Computed values

According to DFT (LDA), V(Ga)⁰ in gallium phosphide (space group I-4m2) ((001)-oriented, in-plane biaxial strain of +1.2%, supercell size 32 atoms) (remark: doubtful: the moment doesn't fit the electron count, so bands are partly filled on this k-mesh) has a calculated widest gap near the Fermi level of 0.871 eV and a calculated gap between filled and empty levels of 0.000 eV. In experiments on undoped GaP (phase not stated), the band gap is 2.26 eV (indirect, approximate).
At the PET-OMAD-S (machine-learned potential) level, Pt2Mo-type Ni2V(0 0 1) surface (space group Immm) (film 15.0 angstroms in thickness) shows a surface energy of 2.8 J/m².